When Mn at the (10-13)[1-210] symmetric tilt boundary in hexagonal close-packed Ru (GB solute coverage = 1.5 atoms nm⁻²) is calculated with RPBE (remark: the same calculation in r2SCAN missed its lab check), the segregation energy from its most stable site in bulk Ru (negative if bound) (most stable site) is -0.24 eV.